DFT results

Compound & Space group & Theory & Remark & Result \\
\hline
Sc2AsPO6 & R3m & SevenNet-0 (machine-learned potential) & - & elastic constant C44 17.55 GPa; highest zone-centre vibration of the computed cell 698.8 cm⁻¹; energy of mixing from ScAsO3 and ScPO3 in the R3m structure 20.26 meV/atom; Poisson's ratio (Hill average) 0.340; longitudinal speed of sound in a polycrystal 5.494 km/s; transverse speed of sound in a polycrystal 2.706 km/s \\
Ba$_{2}$SrCa & R3m, #160 & SevenNet-l3i5 (machine-learned potential) & - & elastic constant C44 6.13 GPa; Poisson's ratio (Hill average) 0.234; longitudinal speed of sound in a polycrystal 2.390 km/s; transverse speed of sound in a polycrystal 1.408 km/s; elastic Debye temperature 121.2 K \\
Ta$_{2}$NiAl$_{3}$ & P6$_{3}$/mmc, #194 & EAM (force field) & doubtful: it relaxed to a cell whose proportions differ from the given one's by over 8% & elastic constant C44 29.24 GPa; Poisson's ratio (Hill average) 0.374; longitudinal speed of sound in a polycrystal 4.401 km/s; transverse speed of sound in a polycrystal 1.973 km/s; elastic Debye temperature 263.2 K \\
K2HF & R-3m & SevenNet-0 (machine-learned potential) & - & elastic constant C44 15.40 GPa; Poisson's ratio (Hill average) 0.297; longitudinal speed of sound in a polycrystal 4.895 km/s; transverse speed of sound in a polycrystal 2.631 km/s; elastic Debye temperature 316.1 K \\